Computed values

Calculations on a Ga atom (bonded to 4 O; to 5 O without the defect; 2.38 Å from the defect) at an O vacancy holding two H (charge +2; as one H on metal and a hydroxyl; the missing O was bonded to 2 Ga and 1 Zn; nearest metals Ga at 1.8 Å, Zn at 1.9 Å, Ga at 2.4 Å, In at 2.8 Å and Zn at 3.6 Å) in amorphous phase of InGaZnO₄ (270 K/ps quench) with HSE06 on r²SCAN geometries (remark: such values missed their lab check; a learned potential made the glass; includes a lasting rearrangement of the glass; the sign means little, as η is near 1) yield a NQCC C_Q for Ga-71 of 28.1 MHz.